amorphous SiO2 with 4.1 OH groups/nm², intact adsorbed TaCl5, areal coverage of 0.69 per square nanometer by r2SCAN on r2SCAN+rVV10 geometries (remark: one small patch, and a learned potential made the glass; the surface is metastable, as it has a lower form) -> shift of the vacuum level by the adsorbate (relative to the adsorbate-free surface) 0.41 eV